gaseous Sn(SiH3)3, name: tris(silyl)tin
functional: ωB97M-V//ωB97X-D3(BJ)
remark: not checked against measurements
vertical ionization energy: 7.41 eV
adiabatic ionization energy: 6.76 eV
vertical electron affinity: 1.74 eV
adiabatic electron affinity: 2.59 eV
anion vertical detachment energy: 3.33 eV

gaseous ReO3Br, name: bromotrioxorhenium
functional: CCSD(T)//ωB97X-D3(BJ)
remark: not checked against measurements
vertical ionization energy: 12.08 eV
adiabatic ionization energy: 11.88 eV
vertical electron affinity: 1.37 eV
adiabatic electron affinity: 1.91 eV
anion vertical detachment energy: 2.31 eV

gaseous TiCl(OH)2, name: chlorodihydroxotitanium
functional: r²SCAN-D4//ωB97X-D3(BJ)
remark: not checked against measurements
vertical ionization energy: 7.94 eV
adiabatic ionization energy: 7.69 eV
vertical electron affinity: 0.28 eV

gaseous InMe2(CH2Ph), name: (benzyl)dimethylindium
functional: ωB97M-V//ωB97X-D3(BJ)
remark: not checked against measurements
vertical ionization energy: 7.72 eV
adiabatic ionization energy: 6.98 eV
adiabatic electron affinity: 0.56 eV
anion vertical detachment energy: 1.25 eV

gaseous Ta(NtBu)H2, name: (tert-butylimido)dihydridotantalum
functional: ωB97M-V//ωB97X-D3(BJ)
remark: not checked against measurements
vertical ionization energy: 7.36 eV
adiabatic ionization energy: 6.99 eV

gaseous Ru(allyl)Br(CO)2, name: (allyl)bromodicarbonylruthenium
functional: PBE0-D3(BJ)//ωB97X-D3(BJ)
remark: not checked against measurements
vertical ionization energy: 8.30 eV
adiabatic ionization energy: 8.05 eV
vertical electron affinity: 1.44 eV
adiabatic electron affinity: 2.02 eV
anion vertical detachment energy: 2.53 eV

gaseous Ta(NMe2), name: (dimethylamido)tantalum
functional: r²SCAN-D4//ωB97X-D3(BJ)
remark: not checked against measurements; not a one-electron transition, so may not be a spectrum's first strong band
vertical ionization energy: 6.45 eV

gaseous NClBr2, name: dibromochloroamine
functional: ωB97M-V//ωB97X-D3(BJ)
vertical ionization energy: 9.87 eV

gaseous InMe2(tBu), name: (tert-butyl)dimethylindium
functional: B2GP-PLYP-D3(BJ)//ωB97X-D3(BJ)
remark: not checked against measurements
vertical ionization energy: 7.94 eV
adiabatic ionization energy: 7.00 eV
adiabatic electron affinity: 0.38 eV
anion vertical detachment energy: 1.07 eV

gaseous YCl2, name: yttrium dichloride
functional: r²SCAN-D4//ωB97X-D3(BJ)
remark: not checked against measurements
vertical ionization energy: 6.64 eV
adiabatic ionization energy: 6.52 eV
vertical electron affinity: 1.14 eV
adiabatic electron affinity: 1.19 eV
anion vertical detachment energy: 1.39 eV

gaseous SbH2F, name: fluorodihydridoantimony
functional: CCSD(T)//ωB97X-D3(BJ)
remark: not checked against measurements
vertical ionization energy: 10.28 eV
adiabatic ionization energy (the cation is rearranged): 9.36 eV
adiabatic electron affinity: 0.31 eV
anion vertical detachment energy: 1.80 eV

gaseous BCl2(OPh), name: dichloro(phenoxy)borane
functional: PBE0-D3(BJ)//ωB97X-D3(BJ)
remark: not checked against measurements
vertical ionization energy: 9.16 eV
adiabatic ionization energy: 8.68 eV
adiabatic electron affinity: 0.24 eV
anion vertical detachment energy: 1.74 eV